an extra Mg atom in amorphous In2O3 (charge +2, mean over cells) was studied in r2SCAN+rVV10 on r2SCAN geometries (remark: not checked against measurements; a learned potential made the glass), where its ΔE‡ for 10 Å migration from the lowest-energy site equals 2.04 eV.

Within DD-r2SCAN, a nearest-neighbor H_i–Zr_Al pair in AlN (lowest-energy configuration for each charge state) (remark: not checked against measurements) is found to have a lowest principal elastic dipole moment at charge 0 (positive sign: defect expands the lattice) of 14.0 eV, a second-largest principal component of the elastic dipole tensor for charge state 0 (positive if the defect expands the lattice) of 14.7 eV and a maximum eigenvalue of the elastic dipole tensor Pij for q = 0 (positive = expansive) of 19.0 eV.

Within PBE0-D3(BJ)//ωB97X-D3(BJ), the gas-phase dissociative ionization e⁻ + CF2ClBr → CF2Br⁺ + Cl + 2 e⁻ is found to have a thermochemical threshold Eth(0 K) of 11.75 eV.

A S_O center in monoclinic ZrO2 (P2_1/c) (at the O site with 3 Zr neighbors (average distance 2.09 Å), spin moment 0 μB in the +2 charge state and 1 μB in the +1 charge state) was studied in HSE06 (remark: it has rearranged away from the named sites; one charge is never the lowest (negative U)), where its mass-weighted structural difference ΔQ = (Σ mi ΔR_i²)^½ between charge states +2 and +1 equals 3.76 amu^½ Å and its maximum ionic displacement between the +2 and +1 charge states equals 0.41 Å.